low-density a-InGaZnO₄ (ρ = 4.75 g/cm³), In atom (bonded to 6 O at 2.06 to 2.56 Å), defect-free, quenched sample 1 by r2SCAN with semicore states (remark: such values missed their lab check, which had only other elements; a learned potential made the glass) -> C_Q (e²qQ/h) of ¹¹⁵In 393 MHz